Simulation summary

compound & symmetry & theory & optical absorption threshold at 10 per micron [eV] & R(589 nm) [%] & n(589 nm) & absorption index k at 589 nm & n(193 nm) & absorption index k at 193 nm \\
\hline
ScNaS$_2$ & P3m1 & vdW-DF2 & 2.438 & 26.53 & 3.124 & 0.003 & 1.311 & 0.996 \\